Within PBE0-D3(BJ)/SMD//B3LYP-D4, the aqueous cleavage of the Si-Si bond of SiF3-SiH2PH2 (a cluster model of phosphorus-doped silicon) by water (3 further explicit waters, in pure water, associative path) (remark: this method missed its lab check; the change with temperature is unreliable) is found to have a log10 of the Eyring rate constant per bond (s⁻¹) in pure water at 80 °C of -1.3 and a log10 of the Eyring rate constant per bond (s⁻¹) in pure water at 160 °C of -0.2.
the aqueous oxidation of the Si-Si bond of SiH-Si at a corner of a ten-atom cage cut from silicon and capped with H, as on a (111) face (a cluster model of silicon) by H2O2 with NH3 (3 further explicit waters, etchant at 1 mol/L, its parts already together, multistep oxidation) was studied in PBE0-D3(BJ)/SMD//B3LYP-D4 (remark: this method missed its lab check; the change with temperature is unreliable), where its decadic logarithm of the Eyring–Polanyi rate per bond in s⁻¹ at 80 °C with the pre-formed etchant complex at 1 mol dm⁻³ equals 1.3.
the water-phase oxidation of Si-Si in the silicon model cluster SiH(OH)2-SiH3 by peroxyacetic acid with HF (stepwise oxidation by 1 molar preassociated etchant with 3 added explicit waters) was studied in r2SCAN-D4/SMD//B3LYP-D4 (remark: this method missed its lab check; the change with temperature is unreliable), where its decadic logarithm of the Eyring–Polanyi rate per bond in s⁻¹ at 80 °C with the pre-formed etchant complex at 1 mol dm⁻³ equals 3.6.
the aqueous cleavage of the Hf-O bond of Hf(OH)3-OAl(OH)2(H2O) (a cluster model of doped or mixed HfO2) by OH⁻ (3 further explicit waters, etchant at 1 mol/L, hydrolysis) was studied in ωB97M-V/SMD//B3LYP-D4 (remark: this method missed its lab check; the metal has fewer neighbors than in many solids, so may react far more easily than its film; the metal may hold too few waters; ωB97M-V's barriers on metals are below measured ones; forms with a further bridge, which can be much lower, were left out), where its lg(k/s⁻¹) per bond from Eyring theory at 25 °C and c(etchant) = 1 mol/L equals 5.2.
Within ωB97M-V/C-PCM//B3LYP-D4, the silicon nitride wet-etch step in which aqueous H3O⁺ breaks the Si-N bond of the model cluster SiF3-N(SiH3)2 by acid hydrolysis (4 extra explicit H2O, [etchant] = 1 M, associative pathway) (remark: this method missed its lab check; the change with temperature is unreliable; probably too high, as the hydronium must stay beside the bond; ωB97M-V's Si-N barriers are far below those from measured etch rates) is found to have a lg(k/s⁻¹) per bond from Eyring theory at 80 °C and c(etchant) = 1 mol/L of 1.9 and a lg(k/s⁻¹) per bond from Eyring theory at 160 °C and c(etchant) = 1 mol/L of 2.0.
aqueous-phase scission of the silicon–oxygen bond in Si(OH)2F-OSi(OH)3 (a molecular model for SiO2) by H3PO4 (3 extra explicit H2O, [etchant] = 1 M, associative pathway) was studied in ωB97M-V/C-PCM//B3LYP-D4 (remark: this method missed its lab check), where its lg(k/s⁻¹) per bond from Eyring theory at 25 °C and c(etchant) = 1 mol/L equals 3.1.
HF2⁻ attack on a Si(OSiH3)F2-OSiH3 cluster representing SiO2 with Si–O bond rupture in aqueous medium (4 extra explicit H2O, [etchant] = 1 M, associative pathway) was studied in r2SCAN-D4/SMD//B3LYP-D4 (remark: this method missed its lab check; the change with temperature is unreliable; rough, as its top isn't a saddle), where its lg(k/s⁻¹) per bond from Eyring theory at 80 °C and c(etchant) = 1 mol/L equals 8.1.
aqueous H2O2 oxidation, with NH3 participating, of the Ge–Si bond in a cluster mimicking SiGe (Ge(OH)3-SiH3) (stepwise oxidation by 1 molar preassociated etchant with 3 added explicit waters) was studied in LC-ωPBE-D3(BJ)/SMD//B3LYP-D4 (remark: this method missed its lab check; the change with temperature is unreliable; ωB97M-V's barriers for Ge and SiGe are far above those from measured etch rates), where its decadic logarithm of the Eyring–Polanyi rate per bond in s⁻¹ at 80 °C with the pre-formed etchant complex at 1 mol dm⁻³ equals 0.2.
the aqueous cleavage of the Si-N bond of Si(OH)2F-NHSiH3 (a cluster model of silicon nitride) by HF2⁻ with NH4⁺ (3 further explicit waters, etchant at 1 mol/L, its parts already together, associative path) was studied in PBE0-D3(BJ)/SMD//B3LYP-D4 (remark: this method missed its lab check; the change with temperature is unreliable; ωB97M-V's Si-N barriers are far below those from measured etch rates), where its decadic logarithm of the Eyring–Polanyi rate per bond in s⁻¹ at 80 °C with the pre-formed etchant complex at 1 mol dm⁻³ equals 4.6.
the aqueous cleavage of the Si-C bond of SiF3-C≡CH (a cluster model of a low-k film, as made or after a plasma) by water (3 further explicit waters, in pure water, associative path) was studied in ωB97M-V/C-PCM//B3LYP-D4 (remark: this method missed its lab check; the change with temperature is unreliable), where its log10 of the Eyring rate constant per bond (s⁻¹) in pure water at 80 °C equals -1.4 and its log10 of the Eyring rate constant per bond (s⁻¹) in pure water at 160 °C equals -0.2.
the aqueous cleavage of the Si-N bond of SiF3-NHSi(OH)3 (a cluster model of silicon nitride) by water (3 further explicit waters, in pure water, associative path) was studied in ωB97M-V/C-PCM//B3LYP-D4 (remark: this method missed its lab check; the change with temperature is unreliable; ωB97M-V's Si-N barriers are far below those from measured etch rates), where its log10 of the Eyring rate constant per bond (s⁻¹) in pure water at 80 °C equals 7.5 and its log10 of the Eyring rate constant per bond (s⁻¹) in pure water at 160 °C equals 6.7.
Within PBE0-D3(BJ)/SMD//B3LYP-D4, cleavage of the Si–C bond in Si(OH)3-CH3, a molecular model of low-k organosilicate glass, by aqueous HF (1 M etchant, no further explicit water, associative path) (remark: this method missed its lab check; the change with temperature is unreliable) is found to have a lg(k/s⁻¹) per bond from Eyring theory at 80 °C and c(etchant) = 1 mol/L of -10.7.
Within ωB97M-V/C-PCM//B3LYP-D4, the aqueous oxidation of the In-Sb bond of In(OH)2(H2O)-SbH2 (a cluster model of InSb) by Br2 (3 further explicit waters, etchant at 1 mol/L, multistep oxidation) (remark: this method missed its lab check; the change with temperature is unreliable; the metal has fewer neighbors than in many solids, so may react far more easily than its film; the metal may hold too few waters; ωB97M-V's barriers on metals are below measured ones) is found to have a lg(k/s⁻¹) per bond from Eyring theory at 80 °C and c(etchant) = 1 mol/L of 5.6.
Within ωB97M-V/C-PCM//B3LYP-D4, the aqueous cleavage of the Si-C bond of Si(OH)F2-CH2SiH3 (a cluster model of SiC or SiCO) by HF with H3O⁺ (3 further explicit waters, etchant at 1 mol/L, its parts already together, associative path) (remark: this method missed its lab check; the change with temperature is unreliable) is found to have a decadic logarithm of the Eyring–Polanyi rate per bond in s⁻¹ at 80 °C with the pre-formed etchant complex at 1 mol dm⁻³ of -10.6.
the aqueous cleavage of the Si-N bond of SiF2-NH in the ring SiF2NH(SiH2NH) (a cluster model of silicon nitride) by water (3 further explicit waters, in pure water, associative path) was studied in PBE0-D3(BJ)/SMD//B3LYP-D4 (remark: this method missed its lab check; the change with temperature is unreliable; ωB97M-V's Si-N barriers are far below those from measured etch rates), where its log10 of the Eyring rate constant per bond (s⁻¹) in pure water at 80 °C equals 7.4 and its log10 of the Eyring rate constant per bond (s⁻¹) in pure water at 160 °C equals 7.1.
Si-Si bond scission of SiH3-SiH3 by water in aqueous solution (silicon cluster model) (pure water, 2 explicit water molecules added, direct reaction, no adduct formed) was studied in ωB97M-V/C-PCM//B3LYP-D4 (remark: this method missed its lab check; the change with temperature is unreliable), where its log10 of the Eyring rate constant per bond (s⁻¹) in pure water at 80 °C equals -11.4 and its log10 of the Eyring rate constant per bond (s⁻¹) in pure water at 160 °C equals -8.3.
Within ωB97M-V/C-PCM//B3LYP-D4, water attack on cluster-modeled AlN (Al(OH)2(H2O)-NHAl(OH)2(H2O)) with Al-N bond rupture in aqueous solution (+3 explicit H2O, pure H2O, hydrolysis) (remark: this method missed its lab check; the change with temperature is unreliable; the metal has fewer neighbors than in many solids, so may react far more easily than its film; the metal may hold too few waters; ωB97M-V's barriers on metals are below measured ones; forms with a further bridge, which can be much lower, were left out) is found to have a log10 of the Eyring rate constant per bond (s⁻¹) in pure water at 80 °C of 5.4 and a log10 of the Eyring rate constant per bond (s⁻¹) in pure water at 160 °C of 6.2.
Within LC-ωPBE-D3(BJ)/SMD//B3LYP-D4, aqueous H2O2 oxidation of the Si–H bond in the SiGeSn model cluster Si(SiH3)(SnH3)(OH)–H (3 extra explicit waters, c(etchant) = 1 mol/L, oxidation in one step) (remark: this method missed its lab check; the change with temperature is unreliable; a lower path may exist) is found to have a lg(k/s⁻¹) per bond from Eyring theory at 80 °C and c(etchant) = 1 mol/L of -11.6.
Within LC-ωPBE-D3(BJ)/SMD//B3LYP-D4, the aqueous cleavage of the Ge-O bond of Ge(OH)3-OSiH3 (a cluster model of SiGe's oxide) by acid hydrolysis with H3O⁺ (1 further explicit water, etchant at 1 mol/L, associative path) (remark: this method missed its lab check; the change with temperature is unreliable; with so few waters the barrier may be far off) is found to have a lg(k/s⁻¹) per bond from Eyring theory at 80 °C and c(etchant) = 1 mol/L of 1.8 and a lg(k/s⁻¹) per bond from Eyring theory at 160 °C and c(etchant) = 1 mol/L of 2.3.
Within r2SCAN-D4/SMD//B3LYP-D4, the aqueous cleavage of the Si-N bond of SiCl(OH)2-NHSiH3 (a cluster model of nitride with leftover Cl) by HO2⁻ (keeping its O-O bond) (3 extra explicit H2O, [etchant] = 1 M, associative pathway) (remark: this method missed its lab check; the change with temperature is unreliable; ωB97M-V's Si-N barriers are far below those from measured etch rates) is found to have a lg(k/s⁻¹) per bond from Eyring theory at 80 °C and c(etchant) = 1 mol/L of 5.6.
Within LC-ωPBE-D3(BJ)/SMD//B3LYP-D4, the aqueous cleavage of the Ti-N bond of TiF3-NHTi(OH)3 (a cluster model of the oxidised surface of a nitride of Ti) by HCl (3 further explicit waters, etchant at 1 mol/L, its parts already together, a path on which the metal first binds the new group) (remark: this method missed its lab check; the change with temperature is unreliable; the metal has fewer neighbors than in many solids, so may react far more easily than its film; the metal may hold too few waters; ωB97M-V's barriers on metals are below measured ones; forms with a further bridge, which can be much lower, were left out) is found to have a decadic logarithm of the Eyring–Polanyi rate per bond in s⁻¹ at 80 °C with the pre-formed etchant complex at 1 mol dm⁻³ of 6.3.
water attack on cluster-modeled Ta2O5 (TaO(OH)2-OTaO(OH)2) with Ta-O bond rupture in aqueous solution (+2 explicit H2O, pure H2O, hydrolysis) was studied in r2SCAN-D4/SMD//B3LYP-D4 (remark: this method missed its lab check; the change with temperature is unreliable; rough, as its top isn't a saddle; the metal has fewer neighbors than in many solids, so may react far more easily than its film; the metal may hold too few waters; ωB97M-V's barriers on metals are below measured ones; forms with a further bridge, which can be much lower, were left out), where its log10 of the Eyring rate constant per bond (s⁻¹) in pure water at 80 °C equals 5.3 and its log10 of the Eyring rate constant per bond (s⁻¹) in pure water at 160 °C equals 6.8.
Si-Br hydrolysis (aq., HF-assisted, Si(SiH3)3-Br cluster for post-halogen-etch Si) (3 extra explicit H2O, [etchant] = 1 M, associative pathway) was studied in ωB97M-V/C-PCM//B3LYP-D4 (remark: this method missed its lab check; the change with temperature is unreliable; another of the molecules may react from a side branch more easily; rough, as its top isn't a saddle), where its lg(k/s⁻¹) per bond from Eyring theory at 80 °C and c(etchant) = 1 mol/L equals 5.7.
the aqueous cleavage of the Si-O bond of Si(OH)3-OGe(OH)3 (a cluster model of SiGe's oxide) by HF with H3PO4 (associative route in 1 M pre-associated etchant with 3 extra explicit solvent waters) was studied in PBE0-D3(BJ)/SMD//B3LYP-D4 (remark: this method missed its lab check; the change with temperature is unreliable), where its decadic logarithm of the Eyring–Polanyi rate per bond in s⁻¹ at 80 °C with the pre-formed etchant complex at 1 mol dm⁻³ equals 2.9 and its decadic logarithm of the Eyring–Polanyi rate per bond in s⁻¹ at 160 °C with the pre-formed etchant complex at 1 mol dm⁻³ equals 2.3.
the aqueous cleavage of the Si-O bond of Si(C(CH3)3)(CH3)2-OSiH3 (a cluster model of a silylated oxide or low-k film) by OH⁻ (3 extra explicit H2O, [etchant] = 1 M, associative pathway) was studied in PBE0-D3(BJ)/SMD//B3LYP-D4 (remark: this method missed its lab check; the change with temperature is unreliable), where its lg(k/s⁻¹) per bond from Eyring theory at 80 °C and c(etchant) = 1 mol/L equals -3.5.
Within LC-ωPBE-D3(BJ)/SMD//B3LYP-D4, HF2⁻ attack on a SiH2(GeH3)-OH cluster representing SiGe with Si–O bond rupture in aqueous medium (3 extra explicit H2O, [etchant] = 1 M, associative pathway) (remark: this method missed its lab check; the change with temperature is unreliable; rough, as its top isn't a saddle) is found to have a lg(k/s⁻¹) per bond from Eyring theory at 80 °C and c(etchant) = 1 mol/L of 3.8.
Within DLPNO-CCSD(T)/CBS//B3LYP-D4 plus ωB97M-V/SMD solvation, the aqueous cleavage of the Si-N bond of Si(NH2)2(OH)-NHSiH3 (a cluster model of silicon nitride) by acid hydrolysis with H3O⁺ (2 further explicit waters, etchant at 1 mol/L, associative path) (remark: this method missed its lab check; the change with temperature is unreliable; probably overstates the barrier, as another protonated group would leave first; ωB97M-V's Si-N barriers are far below those from measured etch rates) is found to have a lg(k/s⁻¹) per bond from Eyring theory at 80 °C and c(etchant) = 1 mol/L of 2.3 and a lg(k/s⁻¹) per bond from Eyring theory at 160 °C and c(etchant) = 1 mol/L of 4.0.
Within PBE0-D3(BJ)/SMD//B3LYP-D4, Zr–N bond scission by HCl(aq) in the Zr(OH)3-NH2 cluster model of an oxidized Zr nitride surface (3 additional explicit water molecules, 1 M preassociated etchant, incoming ligand binds to the metal first) (remark: this method missed its lab check; the change with temperature is unreliable; the metal has fewer neighbors than in many solids, so may react far more easily than its film; the metal may hold too few waters; ωB97M-V's barriers on metals are below measured ones) is found to have a decadic logarithm of the Eyring–Polanyi rate per bond in s⁻¹ at 80 °C with the pre-formed etchant complex at 1 mol dm⁻³ of 4.5.
Within LC-ωPBE-D3(BJ)/SMD//B3LYP-D4, the aqueous cleavage of the Si-O bond of Si(OSiH3)2(O⁻)-OSiH3 (a cluster model of SiO2 in an alkali) by F⁻ (3 further explicit waters, etchant at 1 mol/L, associative path) (remark: this method missed its lab check; the change with temperature is unreliable; a structure keeps a stray imaginary mode; continuum solvation is poor at so high a charge) is found to have a lg(k/s⁻¹) per bond from Eyring theory at 80 °C and c(etchant) = 1 mol/L of -1.5.
the aqueous oxidation of the Si-Si bond of Si(OH)3-SiH2CH3 (a cluster model of carbon-doped silicon) by HO2⁻ (stepwise oxidative pathway, 1 M etchant, 3 added explicit waters) was studied in LC-ωPBE-D3(BJ)/SMD//B3LYP-D4 (remark: this method missed its lab check; the change with temperature is unreliable), where its lg(k/s⁻¹) per bond from Eyring theory at 80 °C and c(etchant) = 1 mol/L equals 3.4.
splitting of Si(OH)3–CH3 (a cluster mimicking low-k organosilica) at the Si–C bond by OH⁻ under aqueous conditions (4 extra explicit H2O, [etchant] = 1 M, associative pathway) was studied in LC-ωPBE-D3(BJ)/SMD//B3LYP-D4 (remark: this method missed its lab check; the change with temperature is unreliable; B3LYP-D4 and ωB97M-V disagree, so the saddle may be misplaced), where its lg(k/s⁻¹) per bond from Eyring theory at 80 °C and c(etchant) = 1 mol/L equals -9.7.
Within PBE0-D3(BJ)/SMD//B3LYP-D4, hydrolysis of GeH2(SiH3)–SiH3 (a cluster mimicking SiGe) at the Ge–Si bond promoted by NH3(aq) (adduct-free direct pathway, 1 M etchant, 3 added explicit waters) (remark: this method missed its lab check; ωB97M-V's barriers for Ge and SiGe are far above those from measured etch rates) is found to have a lg(k/s⁻¹) per bond from Eyring theory at 25 °C and c(etchant) = 1 mol/L of -13.5.